{"compound": "Zr3CN2", "space_group": "P-3m1", "method": "PBEsol", "lowest zone-center optical phonon frequency (negative if imaginary) [cm-1]": 143.1}
{"compound": "CoVP₂", "space_group": "#194", "method": "PBE", "lowest zone-center optical phonon frequency (negative if imaginary) [cm-1]": 130.2}
{"compound": "BaSrBi", "space_group": "#44", "method": "PBE", "lowest zone-center optical phonon frequency (negative if imaginary) [cm-1]": 36.92}
{"compound": "Y₂Sc₃AlN₆", "space_group": "#12", "method": "r2SCAN", "lowest zone-center optical phonon frequency (negative if imaginary) [cm-1]": -107.5}
{"compound": "In₄GaP₃As₂", "space_group": "#160", "method": "PBEsol", "lowest zone-center optical phonon frequency (negative if imaginary) [cm-1]": 34.04}
{"compound": "TiSiC2", "space_group": "P63mc", "method": "PET-OMat-S+D3(BJ) (machine-learned potential)", "lowest zone-center optical phonon frequency (negative if imaginary) [cm-1]": 96.58}
{"compound": "HfNbN₂", "space_group": "#164", "method": "LDA", "lowest zone-center optical phonon frequency (negative if imaginary) [cm-1]": 104.5}
{"compound": "Sc₅InN₆", "space_group": "#12", "method": "SevenNet-0 (machine-learned potential)", "lowest zone-center optical phonon frequency (negative if imaginary) [cm-1]": 154.4}
{"compound": "AgCuAl₂", "space_group": "#187", "method": "EAM (force field)", "remark": "doubtful: it relaxed to a cell whose proportions differ from the given one's by over 8%", "lowest zone-center optical phonon frequency (negative if imaginary) [cm-1]": 54.38}
{"compound": "AgCuNiSn", "space_group": "F-43m", "method": "PBEsol", "lowest zone-center optical phonon frequency (negative if imaginary) [cm-1]": 135.3}
{"compound": "Ti₃CoPd₂Ge₃", "space_group": "#38", "method": "PBE", "lowest zone-center optical phonon frequency (negative if imaginary) [cm-1]": 53.64}
{"compound": "GaBP₂", "space_group": "#156", "method": "PET-OMat-S (machine-learned potential)", "lowest zone-center optical phonon frequency (negative if imaginary) [cm-1]": 124.8}
{"compound": "TiSiO₄", "space_group": "#65", "method": "rigid-ion Morse (force field)", "lowest zone-center optical phonon frequency (negative if imaginary) [cm-1]": 38.72}
{"compound": "Sn₃ZnO₄", "space_group": "#25", "method": "MACE-MPA-0+D3(BJ) (machine-learned potential)", "lowest zone-center optical phonon frequency (negative if imaginary) [cm-1]": 61.91}
{"compound": "Sn2AsBr", "space_group": "Pmn21", "method": "rev-vdW-DF2", "lowest zone-center optical phonon frequency (negative if imaginary) [cm-1]": 30.71}
{"compound": "Fe3Co", "space_group": "Immm", "method": "EAM (force field)", "lowest zone-center optical phonon frequency (negative if imaginary) [cm-1]": 107.0}